Calculated properties

| Formula | Space group | Functional | Result |
|---|---|---|---|
| TiCrGe | P-62m | r²SCAN | ρλ along the worst axis 78.0 ×10⁻¹⁶ Ω m²; spin polarisation of the current 49 % |
| Hf2TiRh5 | Pbam | r²SCAN | Vzz(Hf) -2.28 ×10²¹ V/m²; Hf-site field-gradient asymmetry parameter 0.43; Hf quadrupolar coupling constant CQ (absolute value) 186 MHz; highest ν_NQR(Hf) 39.0 MHz; Vzz(Ti) 2.60 ×10²¹ V/m²; Ti-site field-gradient asymmetry parameter 0.71 |
| LiCrGeS3 | No. 11 | r2SCAN+rVV10 | convex hull distance ΔE_hull 17 meV/atom; cohesive energy of the solid 4.07 eV atom⁻¹; ρ_calc 3.54 g/cm3 |
| CoRuAl2 | No. 225 | r²SCAN | volume dependence of the magnetic moment, ∂ln m/∂ln V 10.4; bulk modulus (K) 184 GPa |
| EuCdBi2 | No. 139 | r2SCAN+rVV10 | mean atomic volume 29.2 Å³/atom |
| C7H5Br2NO | No. 19 | r2SCAN+rVV10 shifted to the HSE06 gap | lowest photon energy with direct absorption coefficient α_dir ≥ 1 μm⁻¹ 4.96 eV; calculated offset of the absorption onset above the band gap 0.04 eV; lowest photon energy with direct absorption coefficient α_dir ≥ 10 μm⁻¹ 5.04 eV; α_dir(589 nm) 0.00 per μm; ideal solar cell efficiency η (thickness L = 0.5 μm, direct absorption) 0.0 % |
| Tl3Y2NpS6 | C2/m | r2SCAN+rVV10 | formation energy per atom -1.65 eV atom⁻¹ |
| Ce2IrIn8 | No. 123 | r²SCAN | Ce 5d orbital occupancy per atom 2.6; occupied Ce 5d band center relative to the Fermi level -2.27 eV; Ce 4f orbital occupancy per atom 1.1; occupied Ce 4f band center relative to the Fermi level -0.44 eV; Ir 5d orbital occupancy per atom 8.1; occupied Ir 5d band center relative to the Fermi level -2.57 eV |
| PuRe2SiC | No. 63 | r²SCAN | occupied Si 3p band center relative to the Fermi level -4.23 eV; C 2p orbital occupancy per atom 3.1; occupied C 2p band center relative to the Fermi level -4.05 eV |
| Sc6RuIr5 | No. 65 | r²SCAN | shortest Sc–Ru bond length 2.76 Å; shortest Sc–Ir bond length 2.77 Å |
| BaScS2F | P4/mmm | r²SCAN | electron band mass 0.42 m_0 |
| Ca3Ru2Zn9 | No. 71 | r²SCAN | hyperbolic window width 0.00 eV; mean imaginary dielectric constant ε₂ due to interband transitions at wavelengths of 800 to 2500 nm 48 |
| MgTiWO6 | No. 163 | r²SCAN | G-modulus 75.8 GPa; Young's modulus 193 GPa; ν 0.27; ρ_calc 5.91 g/cm3; bulk modulus (K) 130 GPa; universal anisotropy index A^U 0.56 |
| TiMo5Si2 | No. 115 | r²SCAN | Vzz(Ti) 0.59 ×10²¹ V/m²; Ti-site field-gradient asymmetry parameter 0.00; Ti quadrupolar coupling constant CQ (absolute value) 3.51 MHz; highest ν_NQR(Ti) 0.753 MHz; Vzz(Si) -0.46 ×10²¹ V/m²; Si-site field-gradient asymmetry parameter 0.84 |
| GeAt2 | No. 164 | r2SCAN+rVV10 | electron mass m* in the basal (ab) plane 0.15 m_0; effective electron mass in the c direction 0.53 m_0 |
| TiVF6 | No. 225 | r2SCAN+U | bulk/shear modulus ratio 2.16; vl 7.12 km/s; transverse sound velocity 3.81 km/s; Debye sound velocity vD 4.26 km/s; Debye temperature 514 K; minimum lattice thermal conductivity κ_min 1.3 W/(m·K) |
| Mg4Ni3Pd | No. 166 | r²SCAN | average Bader volume of Mg 5.4 Å³; average Bader volume of Ni 21.9 Å³; average Bader volume of Pd 26.6 Å³ |
| Nd4MgRu | No. 216 | r²SCAN | Nd 5d orbital occupancy per atom 2.3; occupied Nd 5d band center relative to the Fermi level -1.31 eV; Ru 4d orbital occupancy per atom 7.5; occupied Ru 4d band center relative to the Fermi level -1.90 eV |
| Cs2RbKBr4 | No. 10 | r2SCAN+rVV10 shifted to the HSE06 gap | refractive index extrapolated to infinite wavelength 1.62; high-frequency dielectric constant 2.62; refractive index at 589 nm 1.64; optical birefringence (λ → ∞) 0.003; birefringence (λ = 589 nm) 0.003; Abbe number 38 |
| Y6InP2S3 | No. 12 | r²SCAN | Im ε_inter at ħω = 0.5 eV 29; Im ε_inter at ħω = 0.75 eV 18; Im ε_inter at ħω = 1 eV 16; Im ε_inter at ħω = 1.25 eV 14; Im ε_inter at ħω = 1.5 eV 11; Im ε_inter at ħω = 2 eV 7.0 |
| NbI5Br | No. 8 | r2SCAN+rVV10 | formation energy per atom -0.42 eV atom⁻¹ |
| FeCoGaGe | No. 216 | r²SCAN | maximum local spin magnetic moment μ_spin within a sphere 1.73 Bohr magnetons |
| Mg2CoZn3 | No. 166 | r²SCAN | G-modulus 58.2 GPa; Young's modulus 141 GPa; ν 0.21; ρ_calc 5.55 g/cm3; bulk modulus (K) 80.0 GPa; universal anisotropy index A^U 0.22 |
| SrBi2HfO6 | No. 146 | r²SCAN | shortest Hf–O bond length 2.04 Å; shortest Bi–O bond length 2.22 Å; shortest Sr–O bond length 2.41 Å |